Relaxed structures from a DFT study of a Si dangling bond (backed by two Si and one O) near the interface of HfO2/SiO2 on Si(001) (model 2)

They can include metastable forms and reference structures, such as a clean host or a free molecule. Learned potentials proposed many of the starting structures, and made any amorphous part.

A reaction's end (H5Hf33O130Si122, charge -1), relaxed in r2SCAN:
290
Lattice="10.8885 0 0 0 10.8885 0 -0.2638 -0.329 39.0348" pbc="T T T"
O 7.945 7.975 0.176
O 2.735 8.055 0.235
O 2.659 2.561 0.332
Si 7.346 1.619 0.632
Si 1.644 6.882 0.587
Si 9.016 9.165 0.551
Si 1.568 1.412 0.731
Si 8.964 3.428 0.716
Si 6.836 6.871 0.674
Si 3.837 9.176 0.733
Si 3.738 3.698 0.787
Si 10.769 8.011 1.73
Si 5.454 2.512 1.849
Si 8.02 5.227 1.906
Si 10.763 2.52 1.952
Si 2.663 10.714 2.033
Si 8.083 10.747 2.031
Si 2.611 5.298 2.055
Si 5.361 8.02 2.072
Si 9.455 6.627 3.2
Si 4.083 1.193 3.31
Si 1.2 3.931 3.336
Si 6.685 3.905 3.32
Si 1.211 9.326 3.26
Si 9.508 1.136 3.382
Si 4.015 6.614 3.393
Si 6.691 9.422 3.393
Si 2.653 2.564 4.633
Si 8.104 7.993 4.628
Si 8.088 2.539 4.659
Si 5.354 5.24 4.727
Si 10.756 5.3 4.679
Si 2.598 7.99 4.655
Si 10.829 10.666 4.723
Si 5.341 10.741 4.761
Si 1.314 1.18 6.017
Si 9.419 3.912 6.038
Si 1.26 6.635 6.037
Si 6.738 6.633 6.02
Si 3.957 9.34 6.047
Si 6.734 1.21 6.067
Si 3.977 3.902 6.071
Si 9.438 9.329 6.06
Si 10.82 2.545 7.368
Si 5.368 2.559 7.423
Si 2.619 5.284 7.414
Si 8.07 5.275 7.401
Si 5.349 7.977 7.387
Si 10.804 7.979 7.416
Si 2.623 10.704 7.408
Si 8.075 10.711 7.414
Si 3.997 1.169 8.734
Si 9.453 1.197 8.752
Si 1.26 3.911 8.762
Si 6.718 3.94 8.79
Si 3.987 6.64 8.789
Si 9.431 6.627 8.759
Si 1.263 9.347 8.784
Si 6.71 9.334 8.763
Si 2.652 2.538 10.075
Si 8.127 2.591 10.127
Si 10.775 5.275 10.12
Si 8.079 7.972 10.133
Si 5.329 10.693 10.096
Si 10.761 10.686 10.126
Si 5.351 5.282 10.158
Si 2.63 8.01 10.171
Si 1.268 1.176 11.398
Si 6.739 1.169 11.374
Si 4 3.867 11.472
Si 1.244 6.605 11.49
Si 6.72 6.649 11.529
Si 9.425 9.315 11.535
Si 4.018 9.366 11.54
Si 9.464 3.958 11.563
Si 0.005 2.538 12.81
Si 5.446 2.507 12.771
Si 2.655 5.269 12.791
Si 8 10.718 12.799
Si 2.594 10.773 12.814
Si 8.046 5.306 12.949
Si 10.791 7.95 12.927
Si 5.347 7.971 12.911
Si 9.363 1.257 14.043
Si 3.976 1.277 14.122
Si 1.367 3.87 14.225
Si 3.766 6.782 14.152
Si 1.225 9.446 14.194
Si 6.645 3.893 14.27
Si 6.645 9.462 14.287
Si 9.354 6.705 14.392
Si 4.855 5.044 15.258
Si 3.397 3.172 15.429
Si 10.535 4.924 15.402
Si 10.527 10.678 15.379
Si 8.295 2.709 15.523
Si 4.928 10.563 15.555
Si 8.271 8.499 15.684
O 9.403 3.852 15.895
O 4.02 9.256 15.955
O 9.482 9.552 16.017
Si 2.444 8.804 16.066
H 0.242 0.502 16.54
H 5.204 5.296 16.694
O 2.175 7.309 16.689
O 0.399 5.277 16.794
O 8.026 1.901 16.932
O 5.107 0.45 17.004
O 3.82 2.761 17.007
O 7.565 8.342 17.188
H 1.925 9.686 17.159
Si 1.182 6.415 17.562
Si 4.67 1.729 17.907
O 0.032 7.365 18.206
Si 7.606 1.478 18.434
O 7.576 10.726 18.544
O 6.094 2.099 18.644
O 2.081 5.584 18.642
Si 7.582 9.112 18.611
O 3.879 7.433 19.124
O 3.604 1.505 19.151
O 4.17 9.961 19.427
O 8.659 2.052 19.545
O 6.335 8.534 19.523
O 8.89 8.6 19.451
Si 10.358 7.914 19.596
Si 3.062 6.181 19.753
Si 4.764 8.544 19.897
Si 3.647 0.346 20.238
O 4.171 5.163 20.299
O 0.582 8.787 20.319
O 10.489 3.811 20.594
O 9.989 6.605 20.561
Si 9.657 2.405 20.798
O 6.785 5.816 20.774
O 2.238 -0.103 20.968
O 10.737 1.156 20.993
O 2.034 6.59 20.977
Si 5.431 5.122 21.304
O 4.587 0.702 21.496
O 4.281 8.382 21.463
O 5.601 3.574 21.697
Hf 8.273 6.739 21.67
Hf 1.965 8.54 21.74
O 7.002 10.5 21.736
Hf 0.258 5.268 21.82
Si 1.021 0.566 21.925
O 8.797 2.455 22.189
O 9.131 8.671 22.248
Si 5.704 0.248 22.525
O 6.845 7.985 22.648
Si 7.726 9.385 22.677
O 0.684 10.047 22.715
O 9.188 5.473 22.796
O 5.098 5.769 22.82
O 1.656 1.622 22.926
O 0.578 7.389 23.008
O 0.004 3.774 23.104
O 2.065 5.044 23.155
O 6.097 1.517 23.473
Hf 5.415 3.55 23.63
Hf 4.936 7.741 23.623
O 2.934 8.225 23.556
O 5.409 10.013 23.697
Hf 9.122 3.349 23.92
Hf 10.382 8.89 24.049
Hf 1.635 3.22 24.135
O 8.155 10.08 24.078
O 3.697 2.798 24.323
O 7.209 4.01 24.29
Hf 1.972 6.588 24.486
O 8.965 7.751 25.004
Hf 6.7 0.388 25.229
O -0.113 2.432 25.219
O 3.834 6.553 25.185
O 8.279 1.875 25.271
O 6.164 7.517 25.292
O 0.667 5.253 25.38
O 0.096 10.283 25.435
O 0.672 7.857 25.651
O 5.226 4.352 25.877
O 9.114 4.5 25.93
Hf 9.982 6.36 26.137
O 5.849 1.936 26.172
O 2.065 3.356 26.157
Hf 9.819 0.851 26.288
Hf 3.928 2.696 26.428
Hf 7.189 3.596 26.402
O 5.729 10.02 26.448
Hf 7.501 8.56 26.468
O 8.229 10.488 26.552
Hf 5.181 6.273 26.752
Hf 0.24 3.727 27.03
O 3.322 0.898 27.198
Hf 1.227 9.461 27.162
O 3.106 8.738 27.285
O 6.866 5.234 27.532
O 8.962 7.553 27.505
O 9.737 2.343 27.686
O 0.061 0.064 27.895
O -0.151 5.572 27.886
O 6.253 7.762 27.86
Hf 4.523 10.085 28.138
O 3.83 6.124 28.236
O 7.26 2.798 28.311
O 3.86 3.395 28.338
O 1.123 2.705 28.527
O 0.762 8.07 28.511
O 6.469 10.081 29.096
Hf 2.84 1.733 29.152
Hf 2.739 7.627 29.24
O 2.37 10.231 29.187
Hf 9.934 7.134 29.305
O 4.648 0.841 29.375
Hf 10.491 1.385 29.447
Hf 7.174 4.493 29.524
O 8.616 0.728 29.621
Hf 6.621 1.268 29.561
O 4.43 8.579 29.661
O 8.881 5.446 29.751
Hf 6.384 8.09 29.91
Hf 4.112 4.674 29.997
O 5.908 5.998 29.993
O 8.523 8.391 30.102
O 5.673 3.171 30.262
O 1.435 1.247 30.518
O 2.696 5.965 30.498
O 2.909 3.18 30.821
O 10.497 10.423 30.792
O 10.469 2.849 31.043
O -0.159 6.453 31.013
O 1.872 8.214 31.051
Hf 1.632 10.184 31.178
Hf 8.518 10.288 31.238
O 7.854 3.808 31.373
O 7.031 1.1 31.5
Hf 9.701 4.723 31.574
O 6.755 9.205 31.674
Hf 1.367 2.709 32.028
O 3.384 10.413 32.042
O 4.94 4.703 32.139
Hf 1.564 6.529 32.241
Hf 6.16 2.857 32.32
O 0.812 4.585 32.476
O 5.409 7.393 32.556
O 1.119 0.715 32.911
O 4.732 1.593 32.914
Si 4.758 5.989 33.14
Si 6.183 8.717 33.121
O 8.854 10.332 33.211
Si 4.196 0.129 33.289
O 9.009 5.396 33.279
O 3.197 6.252 33.346
O 0.598 7.614 33.58
O 5.279 9.894 33.76
O 7.409 8.412 34.144
O 6.604 3.337 34.171
Si 1.662 0.909 34.426
O 1.585 2.608 34.371
O 5.63 5.769 34.472
O 3.151 0.336 34.554
Si 8.552 9.525 34.585
Si 9.253 5.155 34.847
O 10.194 3.818 34.988
Si 0.056 7.65 35.087
Si 6.415 4.552 35.198
O 9.922 8.905 35.21
Si 0.803 3.566 35.522
O 10.057 6.368 35.514
O 0.75 0.391 35.637
O 1.638 4.902 35.743
O 7.889 5.001 35.689
O 7.896 10.381 35.811
O 1.351 7.546 36.093
O 5.495 4.253 36.487
Si 1.94 6.166 36.74
O 0.731 2.66 36.855
O 3.558 6.172 36.916
Si 0.224 1.12 37.002
O 9.513 1.073 37.079
Si 8.341 -0.034 37.293
Si 4.688 5.173 37.544
O 7.112 0.667 38.105
O 1.149 5.875 38.138
O 8.986 9.632 38.163
O 0.847 0.443 38.318
H 9.072 3.484 38.362
O 3.927 4.095 38.449
O 5.762 6.043 38.379
H 4.202 9.442 38.559

A reaction's end (H5Hf33O130Si122, charge -1), relaxed in r2SCAN:
290
Lattice="10.8885 0 0 0 10.8885 0 -0.2638 -0.329 39.0348" pbc="T T T"
O 7.946 7.98 0.176
O 2.739 8.057 0.234
O 2.659 2.568 0.333
Si 9.018 9.169 0.549
Si 7.348 1.622 0.629
Si 1.647 6.885 0.584
Si 1.569 1.417 0.729
Si 8.966 3.431 0.713
Si 6.836 6.874 0.671
Si 3.839 9.179 0.729
Si 3.74 3.704 0.786
Si 10.771 8.014 1.724
Si 5.456 2.516 1.845
Si 10.765 2.524 1.95
Si 8.022 5.231 1.902
Si 2.666 10.718 2.029
Si 8.085 10.751 2.03
Si 2.613 5.304 2.057
Si 5.362 8.024 2.071
Si 9.457 6.63 3.195
Si 4.085 1.197 3.305
Si 1.201 3.934 3.336
Si 6.687 3.909 3.316
Si 1.213 9.329 3.254
Si 9.511 1.14 3.381
Si 4.016 6.62 3.395
Si 6.693 9.426 3.392
Si 2.656 2.566 4.63
Si 8.107 7.996 4.625
Si 8.089 2.545 4.656
Si 5.357 5.243 4.723
Si 10.756 5.305 4.676
Si 2.598 7.999 4.657
Si 10.833 10.667 4.718
Si 5.342 10.746 4.758
Si 1.317 1.182 6.014
Si 9.421 3.918 6.035
Si 1.259 6.64 6.034
Si 6.74 6.636 6.016
Si 3.954 9.353 6.048
Si 6.735 1.215 6.063
Si 3.98 3.904 6.067
Si 9.441 9.331 6.056
Si 10.819 2.544 7.361
Si 5.372 2.563 7.422
Si 2.618 5.285 7.404
Si 8.072 5.279 7.401
Si 5.348 7.982 7.375
Si 10.805 7.983 7.418
Si 2.626 10.719 7.419
Si 8.078 10.715 7.404
Si 4.008 1.182 8.75
Si 9.453 1.199 8.746
Si 1.264 3.909 8.75
Si 6.709 9.336 8.746
Si 6.727 3.937 8.791
Si 3.986 6.643 8.774
Si 9.437 6.623 8.764
Si 1.263 9.354 8.785
Si 2.65 2.554 10.083
Si 8.132 2.587 10.133
Si 5.349 5.289 10.143
Si 10.778 5.253 10.118
Si 8.08 7.987 10.117
Si 5.353 10.698 10.097
Si 10.755 10.693 10.124
Si 2.634 8.008 10.161
Si 1.261 1.189 11.39
Si 6.758 1.166 11.396
Si 4.004 3.893 11.48
Si 1.216 6.627 11.471
Si 6.734 6.642 11.502
Si 9.396 9.336 11.527
Si 4.011 9.384 11.524
Si 9.473 3.938 11.578
Si -0.004 2.503 12.843
Si 5.433 2.494 12.761
Si 2.594 5.265 12.786
Si 2.558 10.753 12.794
Si 8.048 5.297 12.936
Si 5.428 8.043 12.871
Si 10.762 7.971 12.888
Si 8.053 10.764 12.853
Si 3.955 1.253 14.094
Si 3.995 6.634 14.071
Si 9.556 1.101 14.171
Si 6.724 3.804 14.239
Si 1.362 3.853 14.245
Si 1.172 9.446 14.173
Si 6.677 9.493 14.324
Si 9.348 6.702 14.367
Si 4.951 4.905 15.306
Si 2.776 8.192 15.314
Si 3.385 3.122 15.431
Si 10.522 4.927 15.399
Si 8.391 2.619 15.51
Si 4.868 10.536 15.54
Si 8.304 8.491 15.706
Si 10.742 10.663 15.763
O 9.406 3.845 15.899
O 3.88 9.274 15.885
O 9.527 9.485 16.067
O 2.121 7.399 16.59
H 5.251 5.261 16.725
O 0.381 5.335 16.777
O 8.018 1.891 16.936
O 5.031 0.382 17.007
O 3.801 2.719 17.007
O 7.548 8.304 17.189
Si 1.193 6.481 17.505
Si 4.641 1.678 17.911
H 1.649 10.25 17.875
O 0.077 7.421 18.205
H 2.184 9.824 18.175
Si 7.601 1.447 18.429
O 7.565 10.697 18.532
O 6.076 2.045 18.624
O 2.129 5.657 18.558
Si 7.586 9.084 18.607
O 3.861 7.506 19.131
O 3.588 1.507 19.174
O 8.897 8.588 19.447
O 6.363 8.489 19.543
O 4.287 10.013 19.5
O 8.641 2.027 19.551
Si 10.371 7.922 19.596
Si 3.063 6.222 19.724
Si 4.797 8.556 19.932
Si 3.659 0.368 20.28
O 4.181 5.207 20.264
O 0.566 8.798 20.354
O 9.996 6.599 20.54
O 10.484 3.792 20.593
Si 9.652 2.384 20.793
O 6.785 5.81 20.774
O 2.023 6.588 20.948
O 2.25 -0.121 20.983
O 10.734 1.137 20.988
Si 5.42 5.132 21.293
O 4.296 8.366 21.488
O 4.559 0.757 21.557
Hf 8.273 6.753 21.645
O 5.57 3.581 21.685
Hf 1.962 8.532 21.748
O 6.978 10.504 21.742
Hf 0.247 5.261 21.809
Si 1.02 0.556 21.924
O 8.8 2.439 22.191
O 9.124 8.682 22.244
Si 5.697 0.266 22.547
O 6.842 7.987 22.649
Si 7.716 9.39 22.678
O 0.687 10.045 22.728
O 9.18 5.483 22.771
O 5.089 5.771 22.815
O 1.648 1.628 22.914
O 0.576 7.385 23.005
O -0.009 3.785 23.113
O 2.06 5.042 23.146
O 6.108 1.531 23.492
Hf 5.406 3.562 23.623
Hf 4.933 7.739 23.624
O 2.93 8.223 23.564
O 5.405 10.026 23.715
Hf 9.112 3.339 23.918
Hf 10.377 8.887 24.047
Hf 1.629 3.218 24.131
O 8.15 10.083 24.079
O 3.695 2.799 24.32
O 7.204 4.01 24.287
Hf 1.968 6.581 24.484
O 8.961 7.749 25.005
Hf 6.697 0.386 25.24
O -0.118 2.425 25.215
O 3.831 6.543 25.184
O 8.274 1.874 25.28
O 6.161 7.512 25.294
O 0.669 5.247 25.383
O 0.091 10.276 25.438
O 0.669 7.851 25.649
O 5.224 4.347 25.874
O 9.111 4.498 25.927
Hf 9.98 6.356 26.137
O 5.848 1.928 26.195
O 2.06 3.344 26.153
Hf 9.817 0.846 26.289
Hf 3.926 2.692 26.425
Hf 7.185 3.592 26.402
Hf 7.499 8.555 26.469
O 5.728 10.012 26.456
O 8.227 10.484 26.555
Hf 5.178 6.269 26.752
Hf 0.237 3.723 27.028
O 3.317 0.895 27.2
Hf 1.224 9.455 27.16
O 3.104 8.734 27.285
O 6.861 5.23 27.533
O 8.961 7.548 27.505
O 9.737 2.339 27.686
O 0.063 0.062 27.895
O -0.154 5.567 27.885
O 6.253 7.756 27.862
Hf 4.52 10.083 28.142
O 3.828 6.122 28.237
O 7.265 2.799 28.315
O 3.857 3.394 28.335
O 1.12 2.706 28.528
O 0.76 8.065 28.51
O 6.468 10.079 29.1
Hf 2.839 1.734 29.15
Hf 2.737 7.627 29.241
O 2.369 10.223 29.189
Hf 9.933 7.13 29.305
O 4.645 0.84 29.377
Hf 10.49 1.383 29.447
Hf 7.172 4.492 29.526
O 8.614 0.726 29.62
Hf 6.619 1.266 29.56
O 4.429 8.576 29.663
O 8.88 5.444 29.753
Hf 6.383 8.088 29.91
Hf 4.11 4.674 29.996
O 5.906 5.997 29.994
O 8.523 8.389 30.1
O 5.67 3.17 30.262
O 1.435 1.245 30.516
O 2.695 5.965 30.5
O 2.907 3.18 30.819
O 10.496 10.422 30.792
O 10.468 2.847 31.043
O -0.159 6.449 31.012
O 1.869 8.212 31.053
Hf 1.631 10.182 31.177
Hf 8.517 10.286 31.235
O 7.852 3.807 31.376
O 7.028 1.098 31.499
Hf 9.7 4.721 31.574
O 6.755 9.201 31.676
Hf 1.367 2.708 32.026
O 3.382 10.408 32.045
O 4.938 4.701 32.14
Hf 1.563 6.526 32.241
Hf 6.157 2.855 32.319
O 0.81 4.582 32.478
O 5.406 7.391 32.56
O 1.118 0.715 32.911
O 4.728 1.592 32.914
Si 4.756 5.987 33.141
Si 6.182 8.715 33.123
O 8.853 10.331 33.209
Si 4.194 0.127 33.29
O 9.009 5.396 33.28
O 3.195 6.25 33.349
O 0.595 7.611 33.58
O 5.279 9.893 33.761
O 7.408 8.412 34.147
O 6.601 3.333 34.173
Si 1.662 0.909 34.425
O 1.586 2.608 34.372
O 5.627 5.766 34.473
O 3.15 0.334 34.556
Si 8.551 9.525 34.584
Si 9.252 5.155 34.847
O 10.194 3.818 34.988
Si 0.053 7.65 35.086
Si 6.415 4.549 35.198
O 9.92 8.905 35.211
Si 0.804 3.567 35.52
O 10.056 6.367 35.516
O 0.749 0.392 35.637
O 1.639 4.903 35.742
O 7.889 4.998 35.689
O 7.897 10.384 35.809
O 1.349 7.548 36.093
O 5.496 4.253 36.49
Si 1.941 6.168 36.736
O 0.733 2.662 36.855
O 3.559 6.176 36.913
Si 0.225 1.123 37
O 9.513 1.077 37.08
Si 8.342 -0.031 37.29
Si 4.689 5.177 37.541
O 7.112 0.669 38.103
O 1.153 5.876 38.137
O 8.987 9.636 38.161
O 0.848 0.447 38.317
H 9.076 3.488 38.36
O 5.761 6.05 38.376
O 3.926 4.104 38.451
H 4.205 9.444 38.554

A reaction's end (H5Hf33O130Si122, charge -1), relaxed in r2SCAN:
290
Lattice="10.8885 0 0 0 10.8885 0 -0.2638 -0.329 39.0348" pbc="T T T"
O 7.934 7.996 0.161
O 2.728 8.067 0.218
O 2.643 2.579 0.319
Si 9.008 9.182 0.539
Si 7.335 1.635 0.618
Si 1.638 6.894 0.573
Si 1.556 1.428 0.725
Si 8.955 3.443 0.699
Si 6.828 6.889 0.659
Si 3.828 9.191 0.713
Si 3.724 3.714 0.775
Si 10.761 8.025 1.708
Si 5.442 2.528 1.828
Si 10.752 2.537 1.94
Si 8.012 5.245 1.885
Si 2.601 5.316 2.046
Si 2.656 10.728 2.015
Si 8.074 10.764 2.019
Si 5.351 8.038 2.057
Si 9.445 6.644 3.178
Si 1.201 9.34 3.236
Si 4.073 1.21 3.289
Si 1.187 3.948 3.324
Si 6.671 3.924 3.294
Si 9.499 1.154 3.37
Si 4.005 6.635 3.381
Si 6.68 9.44 3.378
Si 2.644 2.579 4.614
Si 8.07 2.563 4.633
Si 2.583 8.014 4.639
Si 8.095 8.008 4.608
Si 5.346 5.256 4.706
Si 10.74 5.321 4.659
Si 10.824 10.677 4.703
Si 5.328 10.762 4.741
Si 1.306 1.194 5.996
Si 6.722 1.234 6.041
Si 3.969 3.917 6.048
Si 9.394 3.938 6.012
Si 6.728 6.649 5.999
Si 1.243 6.656 6.015
Si 9.43 9.342 6.038
Si 3.938 9.37 6.028
Si 10.79 2.555 7.32
Si 5.332 7.999 7.348
Si 5.363 2.58 7.407
Si 2.602 5.298 7.377
Si 8.056 5.298 7.393
Si 10.791 7.994 7.404
Si 2.618 10.736 7.407
Si 8.066 10.732 7.375
Si 4.008 1.197 8.739
Si 9.436 1.214 8.721
Si 1.234 3.913 8.697
Si 3.973 6.656 8.742
Si 6.7 9.352 8.71
Si 6.713 3.952 8.782
Si 9.423 6.642 8.761
Si 1.249 9.37 8.766
Si 2.618 2.576 10.034
Si 8.122 2.594 10.118
Si 10.761 5.237 10.088
Si 5.324 5.312 10.121
Si 2.625 8.021 10.131
Si 8.055 8.018 10.102
Si 5.37 10.712 10.08
Si 10.739 10.714 10.1
Si 1.25 1.208 11.36
Si 6.728 1.211 11.4
Si 3.943 3.919 11.427
Si 1.202 6.62 11.417
Si 6.721 6.659 11.477
Si 4.018 9.393 11.485
Si 9.36 9.394 11.515
Si 9.449 3.95 11.567
Si 2.587 -0.105 12.742
Si 5.394 2.585 12.707
Si 0.025 2.538 12.829
Si 2.587 5.304 12.778
Si 10.693 7.926 12.793
Si 8.031 -0.064 12.898
Si 7.954 5.24 12.907
Si 5.419 8.055 12.853
Si 1.317 9.241 13.991
Si 3.973 1.28 14.06
Si 4.068 6.581 14.089
Si 9.596 1.159 14.197
Si 6.832 3.618 14.213
Si 1.374 3.883 14.247
Si 9.284 6.678 14.284
Si 6.667 9.501 14.321
Si 5.095 4.825 15.214
Si 2.871 8.133 15.324
Si 3.432 3.143 15.416
Si 10.509 4.993 15.358
Si 10.763 10.386 15.364
Si 4.879 10.57 15.512
Si 8.286 8.445 15.669
O 9.32 4.008 15.921
O 3.864 9.324 15.86
O 9.571 9.409 15.984
Si 9.342 2.387 16.149
H 0.593 0.035 16.552
H 5.339 5.231 16.636
O 2.142 7.497 16.645
O 0.428 5.423 16.697
H 10.602 2.155 16.913
O 5.05 0.392 16.991
O 3.821 2.731 17.004
O 8.133 1.862 17.101
O 7.597 8.313 17.188
Si 1.214 6.524 17.504
Si 4.656 1.681 17.901
O 0.073 7.427 18.217
Si 7.602 1.407 18.545
O 2.116 5.653 18.552
Si 7.583 9.046 18.63
O 7.563 10.657 18.61
O 6.08 2.013 18.658
O 3.858 7.464 19.127
O 3.586 1.484 19.153
O 6.338 8.456 19.53
O 8.876 8.525 19.492
O 4.234 9.975 19.465
Si 10.376 7.9 19.621
O 8.608 1.98 19.692
Si 3.059 6.189 19.726
Si 4.774 8.533 19.917
Si 3.664 0.347 20.263
O 4.176 5.177 20.276
O 0.57 8.792 20.362
O 10.478 3.766 20.641
O 10.019 6.573 20.56
O 6.789 5.793 20.786
Si 9.66 2.358 20.881
O 2.261 -0.125 20.994
O -0.139 1.117 21.039
O 2.023 6.564 20.954
Si 5.421 5.115 21.302
O 4.595 0.725 21.522
O 4.283 8.357 21.479
Hf 8.282 6.738 21.649
O 5.578 3.566 21.7
Hf 0.258 5.249 21.838
Hf 1.976 8.51 21.756
O 7.002 10.489 21.759
Si 1.047 0.538 21.96
O 8.822 2.401 22.282
O 9.139 8.666 22.273
Si 5.706 0.244 22.548
O 6.85 7.969 22.652
Si 7.727 9.371 22.698
O 9.186 5.476 22.789
O 5.092 5.759 22.822
O 0.719 10.021 22.752
O 1.67 1.608 22.954
O 0.588 7.365 23.02
O 0.005 3.777 23.146
O 2.075 5.03 23.168
O 6.101 1.511 23.501
Hf 5.418 3.55 23.637
Hf 4.944 7.728 23.636
O 2.941 8.204 23.57
O 5.401 10.002 23.709
Hf 9.132 3.349 23.974
Hf 10.395 8.872 24.067
O 8.139 10.059 24.108
Hf 1.642 3.209 24.158
O 3.706 2.795 24.341
O 7.209 4.002 24.311
Hf 1.98 6.57 24.503
O 8.975 7.739 25.024
O -0.109 2.423 25.247
O 3.843 6.538 25.199
Hf 6.703 0.383 25.253
O 8.278 1.873 25.312
O 6.171 7.506 25.304
O 0.676 5.242 25.405
O 0.093 10.271 25.457
O 0.683 7.847 25.663
O 5.229 4.343 25.897
O 9.116 4.499 25.959
O 5.852 1.923 26.211
O 2.069 3.343 26.177
Hf 9.993 6.355 26.162
Hf 9.821 0.841 26.315
Hf 3.933 2.687 26.447
Hf 7.184 3.589 26.425
Hf 7.508 8.552 26.478
O 5.732 10.008 26.461
O 8.231 10.481 26.577
Hf 5.186 6.267 26.769
Hf 0.247 3.72 27.055
O 3.321 0.888 27.213
Hf 1.236 9.459 27.18
O 3.112 8.728 27.299
O 8.967 7.547 27.523
O 6.866 5.229 27.553
O 9.743 2.338 27.711
O 0.07 0.062 27.915
O -0.142 5.567 27.91
O 6.258 7.757 27.872
Hf 4.528 10.077 28.153
O 7.269 2.796 28.333
O 3.833 6.115 28.251
O 3.863 3.386 28.355
O 1.129 2.703 28.55
O 0.765 8.066 28.524
O 6.473 10.076 29.111
Hf 2.843 1.724 29.168
O 2.373 10.224 29.2
Hf 9.939 7.13 29.323
Hf 2.742 7.62 29.253
O 4.651 0.834 29.39
Hf 10.493 1.381 29.468
Hf 7.177 4.49 29.544
O 8.618 0.723 29.634
Hf 6.623 1.263 29.575
O 4.433 8.572 29.675
O 8.884 5.444 29.769
Hf 6.385 8.083 29.924
Hf 4.114 4.667 30.013
O 5.909 5.994 30.009
O 8.525 8.384 30.118
O 5.675 3.166 30.278
O 1.438 1.24 30.534
O 2.697 5.958 30.512
O 2.913 3.172 30.836
O 10.499 10.415 30.803
O -0.154 6.448 31.027
O 10.471 2.843 31.059
O 1.877 8.208 31.064
Hf 1.633 10.177 31.193
Hf 8.519 10.28 31.245
O 7.858 3.803 31.39
O 7.031 1.095 31.512
Hf 9.704 4.72 31.589
O 6.752 9.203 31.684
Hf 1.37 2.705 32.042
O 3.385 10.409 32.056
O 4.94 4.697 32.152
Hf 6.162 2.85 32.334
Hf 1.568 6.524 32.254
O 0.814 4.581 32.49
O 5.409 7.389 32.563
O 1.119 0.708 32.922
O 4.734 1.588 32.932
Si 6.181 8.712 33.131
Si 4.761 5.986 33.151
O 8.856 10.33 33.215
Si 4.196 0.123 33.304
O 9.007 5.403 33.287
O 3.2 6.25 33.361
O 0.594 7.618 33.582
O 5.277 9.886 33.774
O 6.61 3.333 34.183
O 7.41 8.409 34.151
Si 1.662 0.905 34.435
O 1.587 2.605 34.376
O 5.637 5.768 34.479
O 3.149 0.33 34.568
Si 8.549 9.525 34.589
Si 9.253 5.159 34.854
O 10.195 3.82 34.986
Si 0.053 7.655 35.089
Si 6.42 4.55 35.207
O 9.918 8.908 35.218
Si 0.804 3.57 35.52
O 10.059 6.37 35.52
O 0.743 0.392 35.642
O 1.639 4.907 35.735
O 7.893 5 35.7
O 7.888 10.389 35.805
O 1.351 7.555 36.09
O 5.494 4.252 36.492
Si 1.941 6.172 36.73
O 0.729 2.666 36.855
O 3.559 6.183 36.898
Si 0.213 1.13 37
O 9.501 1.091 37.068
Si 8.332 -0.018 37.283
Si 4.683 5.184 37.535
O 7.1 0.681 38.092
O 1.15 5.878 38.127
O 8.98 9.651 38.154
O 0.829 0.451 38.318
H 9.066 3.496 38.346
O 3.91 4.116 38.44
O 5.754 6.059 38.365
H 4.193 9.456 38.538
